At the LAK on r2SCAN geometries level, an O atom (bonded to 1 In and 2 Ga; 2.77 Å from the defect) at an O vacancy holding one H (charge -1; as H on metal; the missing O was bonded to 1 Ga and 2 Zn; nearest metals Ga at 1.8 Å, Zn at 2.1 Å, Zn at 2.6 Å, In at 2.9 Å and Ga at 3.1 Å) in amorphous InGaZnO4 of low density (5.53 g/cm³) (remark: such values missed their lab check; a learned potential made the glass; the structure isn't a minimum in HSE06; it may ionize in a larger cell; metals trap two of the electrons, and in HSE06 such forms are almost never as stable as charge +1; includes a lasting rearrangement of the glass) shows an electric quadrupole coupling constant C_Q of the O-17 nucleus of 4.50 MHz.